MgO, Co substituting for Mg (CoMg), charge -1, spin 1, about Oh symmetry / PBEsol on HSE06 geometries / net spin magnetization summed over all Co sites 1.85 electrons / net spin magnetization summed over all Mg sites -0.01 electrons / net spin magnetization summed over all O sites 0.16 electrons
gaseous Zr(NH2)(NMe2), name: amido(dimethylamido)zirconium / G0W0@ωB97X-D3(BJ)//ωB97X-D3(BJ) (remark: not checked against measurements; a ground state's spin is unsure; spin-contaminated) / EB of occupied level 1 (numbered from the HOMO, degenerate levels grouped) 5.8 eV / EB of occupied level 2 (numbered from the HOMO, degenerate levels grouped) 5.8 eV / EB of occupied level 3 (numbered from the HOMO, degenerate levels grouped) 8.6 eV / EB of occupied level 4 (numbered from the HOMO, degenerate levels grouped) 9.6 eV / EB of occupied level 5 (numbered from the HOMO, degenerate levels grouped) 11.2 eV / EB of occupied level 6 (numbered from the HOMO, degenerate levels grouped) 12.6 eV
GaN, Cu substituting for Ga (CuGa), charge -2, atom: Cu with 4 N at 2.03 to 2.08 Å, part of the defect / PBEsol ΔSCF on r2SCAN geometries (remark: such values missed their lab check, which had only other elements) / Cu 2p BE shift referenced to the Cu_i defect with charge +1 -4.02 eV
B in the Σ11 (113) symmetric grain boundary with a [1-10] tilt axis in bcc W, at interstitial sites, 1.0 atoms nm⁻² of solute / LAK + Landauer transport (remark: the same calculation in r2SCAN missed its lab check on pure metals' clean boundaries; may not be converged) / added area-specific resistance vs. the undoped boundary 0.020 fΩ m² / AR 1.50 fΩ m² / mean electron reflectance 53.0 % / Landauer conductance per unit area 0.3540 ×10¹⁵ S/m²
amorphous gallium-zinc oxide (1:2 Ga:Zn), O atom (of a hydroxyl; neighbours Ga at 1.87 Å (which has 4 O), Zn at 2.03 Å (4 O); H at 0.976 Å; 0.98 Å from the defect) at interstitial H (charge -1; as a hydroxyl; nearest metals Ga at 2.3 Å, Zn at 2.4 Å, Ga at 2.6 Å, Ga at 2.7 Å and Zn at 2.8 Å) / HSE06 on r2SCAN geometries (remark: such values missed their lab check; a learned potential made the glass; it may ionize in a larger cell; metals trap two of the electrons, and in HSE06 such forms are almost never as stable as charge +1) / NQCC C_Q for ¹⁷O 7.14 MHz / ηQ 0.53
SiH2Cl2 adsorbed on Si-terminated Mo3Si(110) precovered with 17.0 O per nm², cell cross-section 1.35 nm^2 / rev-vdW-DF2 (remark: the surface itself rearranges; the layer rearranges into a lower form than its reference; it may split as it lands; the search may have missed a lower arrangement of the layer; may include a further rebuilding of the surface) / net Bader charge of the adsorbate 0.08 e / Δφ on adsorption -0.28 eV / top harmonic vibrational frequency of the adsorbed species 2246 cm-1
bond scission of adsorbed POF3 that gives PF3* and O* on platinum (111) / r2SCAN+rVV10//rev-vdW-DF2 (remark: not checked against measurements) / reaction energy at infinite separation of the adsorbed species -0.20 eV
amorphous indium-zinc oxide (5:1 In:Zn), O atom (bonded to 4 In; 3.59 Å from the defect) at an O vacancy holding two H (charge +2; as one H on metal and a hydroxyl; the missing O was bonded to 3 In; nearest metals In at 1.9 Å, In at 2.2 Å, In at 2.7 Å, In at 3.1 Å and In at 3.3 Å) / r2SCAN (remark: not checked against measurements; a learned potential made the glass; without the cell's charged background, about 0.2 eV higher per unit of positive charge; with the core hole its sign may differ) / O 1s binding energy shift without final-state effects, relative to the O average in the defect-free film 0.24 eV / initial-state O 1s core-level binding energy shift relative to the same atom in the defect-free structure 0.05 eV